Calculated properties

Calculations on AgHgSI (space group Pmma, orthorhombic) with r2SCAN meta-GGA yield a computed band gap of 1.6 eV. With DFT (PBEsol), we obtain for Ti3ZnN2 (space group P63/mmc, hexagonal) an energy of formation of -1.4 eV/atom. Calculations on NiSe5SF2 (space group P1, triclinic) with rev-vdW-DF2 (remark: doubtful: two programs disagree under rev-vdW-DF2) yield a mean electron mass of 0.96 m_e. Calculations on MgZn3S2Te2 (space group R3m, rhombohedral) with DFT (PBEsol) yield a hole mass (harmonic mean over directions) of 0.301 m_e. Calculations on K2AlGaSe4 (space group C2, monoclinic) (C2 atomic arrangement with 33% mixed pairs) with r2SCAN meta-GGA yield a computed band gap of 3.0 eV. With MS0, we obtain for C9H9ClO3 (space group P21, monoclinic) (pressurized to 2 GPa) a hole mass (harmonic mean over directions) of 2.056 m_e. Calculations on NiZrO3 (space group R-3, rhombohedral) with MACE-MPA-0 (machine-learned potential) yield a lowest optical phonon at the zone centre (negative if imaginary) of 153.7 cm⁻¹. Calculations on PtPd2Au (space group P4/mmm) (+3% biaxial strain in the (001) plane, other dimensions held) with HSE06 hybrid DFT yield a density of states within about 0.2 eV of the Fermi level of 0.985 states/eV per atom, a mean Fermi velocity of 3.638 10⁵ m/s, an energy relative to the unstrained cell of 31.11 meV/atom and a mean in-plane stress, positive in tension of 9.544 GPa. Calculations on L12 VIr3 (pressurized to 2 GPa) with HSE06 hybrid DFT (remark: doubtful: the k-mesh, or the interpolation on it, may be too coarse) yield a shear modulus (Hill average) of 248.4 GPa, a Young's modulus (Hill average) of 611.3 GPa, an elastic constant C11 of 616.1 GPa and an elastic constant C12 of 258.8 GPa. Calculations on C2H10BN (space group P21/c, monoclinic) (pressurized to 1.5 GPa) with HSE06+D3 (remark: doubtful) yield a hole mass (harmonic mean over directions) of 2.691 m_e. Calculations on Ni6CuAgGa4 (space group I4/mmm) (+3% biaxial strain in the (100) plane) with DFT (PBEsol) yield a volume of 12 Å³/atom. With MS-PBEl, we obtain for HfWVTe6 (space group P3m1) (remark: doubtful: it includes the strain energy of another functional's geometry) an energy of formation of -0.3 eV/atom. Calculations on Cs2LiMnI6 (space group P-3m1, trigonal) with WC yield an energy of formation of -1.5 eV/atom. With DFT (PBEsol), we obtain for La2Pd4Pt2Al (space group C2/m, monoclinic) (ε_[001] = +2.4%, uniaxial) a density of states within about 0.2 eV of the Fermi level of 0.371 states/eV per atom, an energy relative to the unstrained cell of 3.704 meV/atom and a uniaxial stress, positive in tension of 2.690 GPa. Calculations on ZrRuCoGe (space group P-43m, cubic) with MACE-MPA-0 (machine-learned potential) yield a bulk modulus of 207 GPa. With r2SCAN meta-GGA, we obtain for CaBeAsH (space group P3m1, trigonal) a computed band gap of 1.6 eV.